Relaxed structures from a DFT study of the reaction Hf-N + H2 → Hf-H + H-N of one molecule with one Hf-N bond in amorphous Hf2Si2O5N2

They can include metastable forms, forms that only their symmetry keeps from distorting, and reference structures, such as a clean host or a free molecule. Many lattices were held, and may come from another functional. Learned potentials proposed many of the starting structures, and made any amorphous part.

A cell of the film with the gas or its products, at a minimum along the reaction's path (2 H, 20 Hf, 20 N, 50 O and 20 Si atoms), relaxed in r2SCAN+rVV10:
112
Lattice="10.8604 -0.0117 -0.0561 -0.0153 11.3344 -0.1012 -0.0542 -0.1021 10.9051" pbc="T T T"
Hf 5.528 2.898 0.084
Hf 2.729 7.229 0.141
O 7.443 9.698 0.081
Si 5.913 10.552 0.09
O 3.388 3.349 0.197
N 9.309 4.672 0.278
O 1.042 6.069 0.369
Hf 9.378 10.882 0.437
O 7.536 6.911 0.6
Hf 10.422 3.056 0.887
Si 0.022 7.257 0.955
Hf 5.566 5.981 1.14
Si 8.585 5.758 1.294
O 9.909 1.146 1.493
O 7.081 2.576 1.531
O 1.228 8.252 1.523
O 1.329 2.379 1.756
N 5.684 10.387 1.757
O 4.323 1.304 1.858
O 3.581 6.491 1.937
N 5.052 4.101 2.025
N 9.781 6.741 2.098
O 9.126 9.755 2.082
Hf 3.212 2.956 2.219
Hf 7.176 9.133 2.216
O 7.462 5.092 2.313
O 3.16 10.195 2.549
Si 4.427 11.204 2.531
Si 6.574 3.662 2.6
O 10.228 3.602 2.832
O 6.202 7.402 2.844
O 0.567 10.678 3.161
Hf 1.751 9.039 3.341
Hf 0.589 1.317 3.368
O 2.647 4.469 3.422
Si 3.124 5.982 3.443
Si 9.863 7.139 3.767
O 2.595 1.488 3.864
O 7.296 10.26 3.855
O 1.963 6.995 3.955
O 8.338 7.863 4.019
Hf 9.475 10.162 4.121
O 6.527 3.486 4.216
O 4.758 0.215 4.271
Si 6.873 7.188 4.336
Si 10.298 4.149 4.363
O 4.384 6.334 4.44
N 10.773 8.453 4.351
N 9.862 0.85 4.522
N 10.296 5.8 4.692
O 0.75 3.247 4.951
O 7.261 5.806 5.002
O 3.428 8.835 5.022
Si 3.508 1.029 5.246
N 8.987 3.491 5.24
O 5.989 8.154 5.331
Si 7.439 4.233 5.365
O 7.368 1.365 5.525
Si 8.932 1.797 5.507
Si 4.439 7.586 5.499
Hf 6.418 11.021 5.663
O 2.465 11.162 5.695
O 3.291 2.651 5.872
O 8.47 10.166 5.949
Hf 0.85 6.893 5.964
Si 1.863 3.499 6.167
N 2.098 5.197 6.377
Si 2.771 9.679 6.398
O 4.79 0.968 6.467
N 1.476 8.678 6.836
N 6.943 4.008 6.947
N 4.149 7.029 7.028
O 9.528 1.466 7.098
Hf 5.297 2.761 7.385
N 4.079 9.824 7.436
Si 3.333 5.667 7.474
N 1.273 2.726 7.58
Hf 8.861 10.745 7.748
O 4.117 4.285 7.804
N 6.854 0.077 7.881
O -0.008 6.725 7.862
Si 10.582 2.383 8.034
O 0.138 10.66 8.073
O 9.546 3.653 8.371
Si 7.848 4.041 8.391
O 9.085 8.942 8.514
H 0.969 4.743 8.562
O 6.451 8.019 8.554
Hf 0.372 8.573 8.664
Hf 4.545 8.217 8.795
Hf 4.27 0.008 8.909
O 8.243 5.608 8.879
H 1.863 6.208 8.939
O 4.286 2.167 9.015
N 6.981 2.74 9.147
N 2.801 5.863 9.172
Si 7.12 1.036 9.28
Hf 2.432 3.617 9.33
O 2.352 0.344 9.439
O 10.787 1.504 9.431
Si 0.793 0.117 9.46
Hf 10.436 5.328 9.574
Hf 7.998 7.538 9.59
O 2.126 8.426 9.673
O 8.573 0.402 9.798
N 4.643 9.826 10.062
N 10.06 7.461 10.335
O 0.731 3.651 10.406
N 5.969 0.693 10.459
O 5.823 4.713 10.513
O 0.209 10.451 10.54
O 4.647 7.194 10.719

A cell of the film after the reaction (2 H, 20 Hf, 20 N, 50 O and 20 Si atoms), relaxed in r2SCAN+rVV10:
112
Lattice="10.8604 -0.0117 -0.0561 -0.0153 11.3344 -0.1012 -0.0542 -0.1021 10.9051" pbc="T T T"
Hf 5.526 2.941 0.102
Hf 2.74 7.034 0.057
O 7.41 9.738 0.055
Si 5.881 10.604 0.07
O 3.38 3.262 0.235
N 9.271 4.702 0.264
O 1.009 5.992 0.379
Hf 9.384 10.871 0.425
O 7.531 6.968 0.625
Hf 10.349 3.072 0.921
Si 0.035 7.236 0.954
Hf 5.568 6.023 1.196
Si 8.58 5.79 1.298
O 9.875 1.141 1.495
O 7.098 2.625 1.531
O 1.277 8.2 1.472
N 5.665 10.401 1.734
O 1.29 2.394 1.778
O 4.354 1.324 1.89
O 3.571 6.457 1.935
N 5.048 4.12 2.036
N 9.788 6.75 2.108
O 9.096 9.751 2.064
Hf 3.193 2.939 2.247
Hf 7.148 9.135 2.184
O 7.444 5.135 2.318
O 3.144 10.216 2.541
Si 4.419 11.21 2.537
Si 6.571 3.691 2.614
O 10.221 3.713 2.8
O 6.185 7.43 2.889
O 0.547 10.645 3.086
Hf 0.596 1.262 3.349
Hf 1.752 9.016 3.292
O 2.663 4.459 3.459
Si 3.13 5.972 3.459
O 2.595 1.466 3.838
Si 9.874 7.146 3.783
O 7.269 10.234 3.846
O 1.964 6.985 3.956
O 8.344 7.866 4.05
Hf 9.459 10.138 4.109
O 6.531 3.519 4.229
O 4.746 0.198 4.28
Si 10.325 4.175 4.349
N 10.785 8.47 4.324
Si 6.864 7.219 4.383
N 9.874 0.824 4.518
O 4.369 6.358 4.47
N 10.32 5.817 4.719
O 0.75 3.247 4.933
O 7.255 5.827 5.036
O 3.395 8.873 5.008
Si 3.483 1.023 5.249
N 9.011 3.481 5.165
Si 7.491 4.252 5.354
O 5.955 8.155 5.39
O 7.365 1.367 5.467
Si 8.934 1.8 5.471
Si 4.382 7.616 5.527
Hf 6.409 11.037 5.642
O 2.41 11.181 5.679
O 3.216 2.6 5.877
O 8.45 10.178 5.95
Hf 0.9 6.87 5.989
Si 1.832 3.475 6.176
N 2.084 5.15 6.446
Si 2.709 9.701 6.382
O 4.776 0.966 6.462
N 1.401 8.719 6.815
N 7.126 3.928 6.936
N 3.923 7.145 7.049
O 9.493 1.481 7.083
O 4.558 4.497 7.175
Hf 5.399 2.792 7.304
Si 3.421 5.6 7.431
N 3.999 9.891 7.443
N 1.219 2.745 7.595
Hf 8.847 10.758 7.747
O -0.038 6.719 7.843
N 6.848 0.141 7.868
Si 10.542 2.378 8.032
O 0.128 10.658 8.08
O 9.574 3.679 8.394
Si 7.893 4.054 8.412
O 9.071 8.949 8.518
O 6.389 7.996 8.581
Hf 0.37 8.541 8.64
H 1.182 4.922 8.744
Hf 4.475 8.309 8.801
Hf 4.248 0.114 8.853
O 4.25 2.356 8.906
O 8.241 5.635 8.876
N 6.999 2.791 9.197
N 3.28 5.457 9.232
Si 7.115 1.082 9.284
O 2.329 0.471 9.422
O 10.736 1.487 9.416
Hf 2.339 3.486 9.392
Si 0.78 0.13 9.453
H 4.268 5.263 9.509
Hf 10.45 5.35 9.577
Hf 7.971 7.553 9.578
O 2.195 8.208 9.562
O 8.544 0.4 9.81
N 4.595 9.928 10.026
N 10.07 7.448 10.335
N 5.926 0.756 10.436
O 0.653 3.607 10.422
O 5.763 4.779 10.522
O 0.243 10.452 10.542
O 4.641 7.255 10.762

A cell of the film with the gas or its products, at a minimum along the reaction's path (2 H, 20 Hf, 20 N, 50 O and 20 Si atoms), relaxed in r2SCAN+rVV10:
112
Lattice="10.8604 -0.0117 -0.0561 -0.0153 11.3344 -0.1012 -0.0542 -0.1021 10.9051" pbc="T T T"
Hf 2.615 6.961 -0.034
Si 5.947 10.533 0.137
Hf 5.566 2.83 0.174
N 9.349 4.718 0.217
O 7.477 9.719 0.15
O 3.444 3.29 0.269
O 7.495 6.891 0.543
Hf 9.384 10.941 0.502
O 0.976 5.894 0.661
Hf 10.472 3.132 0.879
Si 0.012 7.197 1.013
Si 8.556 5.749 1.248
Hf 5.53 5.964 1.158
O 9.915 1.235 1.511
O 1.196 8.246 1.478
O 7.089 2.551 1.595
O 1.355 2.418 1.753
N 5.695 10.372 1.803
O 4.372 1.304 1.893
O 3.566 6.477 1.896
N 5.055 4.105 2.1
N 9.662 6.806 2.088
O 9.111 9.809 2.14
Hf 3.232 2.949 2.293
O 7.465 5.077 2.294
Hf 7.186 9.126 2.279
Si 6.586 3.664 2.639
O 3.164 10.217 2.592
Si 4.444 11.203 2.573
O 10.212 3.633 2.824
O 6.183 7.382 2.878
O 0.565 10.698 3.147
Hf 1.727 9.032 3.264
Hf 0.583 1.334 3.358
O 2.601 4.484 3.417
Si 3.097 5.992 3.414
Si 9.791 7.152 3.761
O 2.605 1.498 3.878
O 1.941 7.018 3.91
O 7.279 10.242 3.929
O 8.281 7.866 4.091
O 6.547 3.448 4.246
Hf 9.484 10.176 4.163
O 4.767 0.227 4.312
N 10.745 8.452 4.31
Si 10.287 4.157 4.36
Si 6.817 7.158 4.39
N 9.89 0.861 4.544
O 4.314 6.299 4.486
N 10.262 5.809 4.658
O 0.731 3.223 4.936
O 7.255 5.764 5
O 3.423 8.806 5.074
Si 3.515 1.039 5.27
N 9.005 3.491 5.273
Si 7.448 4.205 5.391
Si 8.969 1.798 5.545
O 5.92 8.026 5.454
O 7.409 1.362 5.561
Si 4.342 7.502 5.606
Hf 6.438 11.047 5.718
O 2.48 11.183 5.731
O 3.261 2.66 5.903
Hf 0.817 6.915 5.896
O 8.514 10.176 5.996
Si 1.825 3.524 6.157
N 2.001 5.21 6.301
Si 2.759 9.68 6.405
O 4.812 1.021 6.495
N 1.422 8.71 6.794
N 6.937 3.98 6.968
O 9.567 1.457 7.133
N 3.927 6.992 7.152
Hf 5.236 2.834 7.398
N 4.047 9.83 7.483
N 1.243 2.865 7.631
Si 3.016 5.65 7.611
O -0.029 6.682 7.802
Hf 8.903 10.726 7.801
N 6.883 0.041 7.915
O 3.929 4.279 7.882
Si 10.585 2.399 8.082
H 5.803 5.915 8.236
O 0.194 10.64 8.161
O 9.569 3.679 8.383
Si 7.873 4.034 8.413
O 6.546 8.158 8.585
Hf 0.439 8.519 8.63
O 9.17 8.925 8.556
O 8.252 5.615 8.835
Hf 4.622 8.234 8.816
H 5.692 5.64 8.921
Hf 4.284 -0.012 8.964
O 4.327 2.144 9.042
N 7 2.731 9.168
N 2.229 5.549 9.193
Si 7.135 1.029 9.292
Hf 2.553 3.421 9.381
Si 0.812 0.117 9.543
O 2.369 0.433 9.512
O 10.794 1.498 9.458
Hf 10.648 5.368 9.541
Hf 8.069 7.492 9.558
O 2.201 8.326 9.62
O 8.588 0.401 9.827
N 4.662 9.801 10.119
O 0.746 3.652 10.281
N 10.187 7.353 10.307
N 5.991 0.667 10.482
O 4.535 6.965 10.546
O 5.867 4.63 10.607
O 0.237 10.502 10.656

A cell of the film with the gas or its products, at a minimum along the reaction's path (2 H, 20 Hf, 20 N, 50 O and 20 Si atoms), relaxed in r2SCAN+rVV10:
112
Lattice="10.8604 -0.0117 -0.0561 -0.0153 11.3344 -0.1012 -0.0542 -0.1021 10.9051" pbc="T T T"
Hf 2.613 7.021 -0.038
O 7.486 9.769 0.118
Si 5.969 10.616 0.086
O 3.584 3.294 0.176
Hf 5.698 2.923 0.35
N 9.37 4.808 0.251
Hf 9.395 10.931 0.519
O 7.508 6.999 0.626
O 0.996 5.949 0.67
Hf 10.445 3.182 0.841
Si 0.022 7.246 1.016
Hf 5.542 6.051 1.187
Si 8.555 5.805 1.299
O 9.913 1.266 1.473
O 1.205 8.306 1.461
O 1.354 2.479 1.689
N 5.7 10.425 1.744
O 7.112 2.609 1.839
O 4.392 1.373 1.86
O 3.561 6.552 1.889
N 9.686 6.863 2.095
O 9.091 9.789 2.134
Hf 3.216 3.002 2.232
N 5.062 4.184 2.15
Hf 7.159 9.14 2.252
O 7.511 5.153 2.423
O 3.142 10.267 2.497
Si 4.433 11.242 2.496
O 10.208 3.63 2.819
Si 6.571 3.781 2.802
O 6.154 7.405 2.916
O 0.536 10.761 3.086
Hf 1.718 9.104 3.243
Hf 0.554 1.406 3.313
O 2.568 4.539 3.351
Si 3.062 6.049 3.394
O 2.595 1.556 3.806
Si 9.779 7.213 3.756
O 1.902 7.077 3.877
O 7.262 10.281 3.884
O 8.259 7.894 4.083
Hf 9.464 10.236 4.136
O 4.739 0.221 4.223
Si 10.254 4.211 4.343
N 10.724 8.523 4.306
O 6.425 3.608 4.415
Si 6.806 7.2 4.435
N 9.906 0.917 4.541
O 4.268 6.342 4.486
N 10.235 5.863 4.645
O 0.704 3.281 4.915
O 3.385 8.854 5.035
Si 3.512 1.073 5.179
O 7.235 5.857 5.18
N 8.966 3.558 5.269
O 5.88 8.102 5.443
O 7.419 1.403 5.463
Si 8.966 1.859 5.526
Si 7.426 4.28 5.54
Si 4.31 7.558 5.59
Hf 6.427 11.119 5.656
O 2.466 11.235 5.666
O 3.246 2.746 5.81
Hf 0.777 6.994 5.881
O 8.483 10.206 5.954
Si 1.802 3.592 6.122
O 4.828 1.079 6.322
N 1.941 5.285 6.269
Si 2.739 9.74 6.368
N 1.411 8.777 6.79
O 9.558 1.527 7.122
N 6.951 3.933 7.126
N 3.9 7.051 7.139
Hf 5.008 2.92 7.244
N 4.041 9.879 7.435
N 1.266 2.901 7.588
Si 2.93 5.753 7.593
O 3.847 4.407 7.837
O -0.031 6.762 7.798
Hf 8.907 10.749 7.752
N 6.91 0.184 7.873
Si 10.625 2.439 8.047
O 0.159 10.692 8.121
O 9.704 3.797 8.307
O 3.821 1.99 8.547
Si 8.036 4.092 8.455
O 9.131 8.94 8.51
O 6.495 7.991 8.576
Hf 0.437 8.581 8.637
Hf 4.586 8.264 8.806
Hf 4.222 0.013 8.916
O 8.326 5.676 8.859
H 5.376 3.284 9.121
H 6.469 3.032 9.234
N 2.162 5.628 9.177
Si 7.237 1.054 9.306
Hf 2.549 3.473 9.343
Si 0.78 0.117 9.537
O -0.042 1.547 9.491
N 7.53 2.757 9.462
Hf 10.687 5.448 9.54
O 2.343 0.243 9.62
Hf 8.069 7.544 9.583
O 2.24 8.376 9.59
O 8.628 0.307 9.811
N 4.727 9.835 10.072
O 0.754 3.698 10.274
N 10.211 7.424 10.309
N 5.993 0.793 10.438
O 4.532 6.92 10.498
O 0.186 10.448 10.599
O 6.128 4.686 10.765

A cell of the film with the gas or its products, at a minimum along the reaction's path (2 H, 20 Hf, 20 N, 50 O and 20 Si atoms), relaxed in r2SCAN+rVV10:
112
Lattice="11.4538 0.45 -0.1206 0.4542 11.0337 -0.2322 -0.1188 -0.2239 11.1051" pbc="T T T"
O 4.304 10.017 -0.192
N 7.825 6.517 -0.066
N 7.478 10.013 -0.079
Si 10.465 0.688 -0.014
N 4.737 7.043 0.179
Si 7.716 4.825 0.346
Hf 3.198 8.349 0.629
Hf 2.329 0.808 0.73
Hf 10.915 3.831 0.711
O 9.629 1.805 0.822
Si 6.315 6.825 0.802
O 0.816 8.488 0.948
O 0.357 0.059 1.011
O 4.21 1.432 1.173
O 3.033 4.354 1.232
O 8.901 4.213 1.273
O 0.232 5.012 1.443
N 6.366 5.146 1.366
Si 7.314 9.584 1.547
Hf 11.38 7.334 1.796
O 6.809 8.057 1.809
N 2.868 10.198 1.845
O 6.072 10.615 1.832
O 6.758 2.329 2.241
O 1.847 2.219 2.429
O 8.566 10.138 2.365
Hf 8.752 2.33 2.632
Si 2.798 3.595 2.61
Hf 0.87 9.872 2.553
O 1.748 7.008 2.758
O 10.607 3.501 2.867
Hf 5.191 1.284 3.018
O 4.246 8.351 2.965
O 10.893 9.046 3.118
O 4.292 3.142 3.158
Hf 6.129 4.273 3.166
Si 3.645 9.879 3.287
N 10.759 0.799 3.508
O 5.092 5.833 3.796
O 10.96 6.453 3.773
N 8.069 3.951 3.934
N 2.126 4.333 4.01
Hf 0.397 1.923 4.056
Hf 9.567 10.362 4.062
N 4.577 11.076 4.069
Si 4.626 7.31 4.242
O 8.345 1.3 4.312
Hf 9.835 4.869 4.363
N 2.248 9.837 4.368
Hf 1.491 6.263 4.529
O 5.868 8.032 4.926
O 8.31 9.064 4.87
O 5.992 2.513 4.996
N 3.221 7.3 5.2
O 2.033 2.142 5.538
N 10.679 3.276 5.454
Si 2.52 3.746 5.547
Si 2.416 8.713 5.687
Si 7.063 8.653 5.795
Hf 3.005 0.322 5.947
Hf 8.031 2.746 5.873
O 8.817 5.328 6.017
O 0.931 7.942 5.976
O 10.528 10.198 6.019
O 4.009 3.815 6.144
Si 5.166 2.734 6.408
O 1.742 4.922 6.421
O 6.466 9.956 6.51
O 8.001 0.891 6.668
O 10.086 7.512 6.652
Si 11.039 8.796 6.742
O 4.475 1.318 6.895
O 7.494 7.485 6.857
N 3.001 9.727 6.893
Si 10.867 3.345 7.146
Si 8.806 6.565 7.08
N 6.399 2.976 7.521
N 9.304 2.953 7.734
O 11.299 4.785 7.717
Hf 9.579 0.438 7.922
Hf 6.357 0.451 7.905
O 0.573 1.89 7.905
Si 1.248 5.105 8.046
H 4.375 7.569 7.99
O 11.191 9.42 8.234
O 0.875 6.623 8.382
N 8.892 5.806 8.6
H 4.655 7.494 8.691
N 8.492 10.871 8.746
O 5.463 10.405 8.848
Hf 3.51 9.867 8.882
Si 8.953 4.096 9.002
O 2.308 4.492 9.05
Si 6.118 3.186 9.251
O 8.748 8.275 9.297
Si 0.771 1.359 9.478
N 10.76 0.977 9.553
N 2.241 0.555 9.687
O 5.857 1.62 9.746
O 4.895 4.106 9.706
O 2.186 8.784 9.926
N 7.566 3.719 9.958
Si 8.916 6.821 9.994
Hf 0.466 7.755 9.979
Si 8.637 9.744 9.968
O 10.17 4.109 10.067
Hf 3.426 5.084 10.684
O 10.354 7.082 10.832
O 10.087 10.013 10.761
O 0.904 2.216 10.923
O 1.984 6.517 10.895
Hf 5.304 0.028 10.997

A cell of the film after the reaction (2 H, 20 Hf, 20 N, 50 O and 20 Si atoms), relaxed in r2SCAN+rVV10:
112
Lattice="11.4538 0.45 -0.1206 0.4542 11.0337 -0.2322 -0.1188 -0.2239 11.1051" pbc="T T T"
O 10.151 10.278 -0.298
O 10.396 7.361 -0.223
O 2.069 6.786 -0.112
O 4.212 10.09 -0.104
Hf 5.358 0.296 -0.029
Si 10.42 0.722 0.01
N 7.754 6.535 0.024
N 7.449 10.111 0.03
Si 7.63 4.85 0.445
N 4.712 7.083 0.353
Hf 3.16 8.393 0.726
Hf 2.291 0.852 0.8
Hf 10.881 3.88 0.771
O 9.592 1.84 0.853
O 0.308 0.093 1.036
Si 6.299 6.866 0.981
O 0.737 8.535 1.001
O 4.162 1.504 1.239
O 8.864 4.227 1.322
O 2.959 4.387 1.303
O 11.594 5.532 1.409
N 6.388 5.199 1.605
Si 7.26 9.698 1.654
Hf 11.31 7.409 1.868
O 6.853 8.14 1.925
N 2.779 10.261 1.92
O 5.946 10.641 1.898
O 6.749 2.344 2.418
O 1.812 2.248 2.505
O 8.425 10.427 2.502
Hf 0.781 9.919 2.583
Hf 8.763 2.272 2.687
Si 2.746 3.635 2.683
O 1.687 7.116 2.824
O 10.609 3.528 2.928
H 8.301 4.539 2.858
O 4.168 8.449 3.031
Hf 5.146 1.328 3.109
O 10.751 9.124 3.144
O 4.233 3.19 3.249
Si 3.547 9.963 3.367
N 10.661 0.858 3.505
Hf 6.004 4.343 3.485
N 8.172 4.114 3.816
O 4.859 5.916 3.785
O 10.962 6.551 3.885
Hf 0.38 1.927 4.11
N 2.053 4.38 4.07
Hf 9.51 10.472 4.168
Si 4.545 7.404 4.296
N 4.044 0.093 4.387
N 2.134 9.929 4.438
O 8.415 1.498 4.5
Hf 9.971 4.922 4.476
Hf 1.5 6.337 4.594
O 5.853 8.043 4.933
O 8.262 9.139 4.928
O 5.896 2.349 5.038
N 3.162 7.422 5.281
N 10.755 3.337 5.53
H 6.554 4.51 5.486
O 1.995 2.187 5.595
Si 2.471 3.787 5.6
Si 7.014 8.684 5.838
Si 2.316 8.809 5.764
Hf 7.905 2.964 5.949
Hf 2.946 0.384 6.037
O 0.846 8.009 6.032
O 3.981 3.844 6.139
O 8.853 5.313 6.083
O 10.451 10.268 6.121
Si 5.116 2.751 6.454
O 1.727 4.969 6.493
O 6.407 9.97 6.578
O 10.029 7.547 6.721
O 7.88 1.039 6.767
Si 10.965 8.847 6.825
O 7.451 7.482 6.862
O 4.387 1.368 7.007
N 2.905 9.799 6.979
Si 8.76 6.579 7.134
Si 10.847 3.413 7.227
N 6.304 2.984 7.616
N 9.261 3.029 7.782
O 11.273 4.856 7.799
Hf 6.273 0.492 7.971
Hf 9.463 0.559 7.962
O 0.553 1.97 7.987
Si 1.239 5.151 8.12
O 11.129 9.423 8.326
O 0.874 6.67 8.444
N 8.813 5.845 8.669
N 8.422 10.919 8.805
O 5.404 10.411 8.935
Hf 3.439 9.925 8.96
Si 8.892 4.14 9.083
O 2.294 4.542 9.133
Si 6.053 3.211 9.334
O 8.612 8.317 9.379
Si 0.722 1.409 9.544
N 10.706 1.029 9.583
N 2.191 0.61 9.757
O 5.786 1.648 9.83
O 4.863 4.148 9.842
N 7.508 3.742 10.044
Hf 0.423 7.783 10.037
O 2.153 8.797 9.99
Si 8.57 9.797 10.033
O 10.122 4.15 10.131
Si 8.825 6.865 10.068
Hf 3.395 5.139 10.787
O 0.856 2.262 10.992
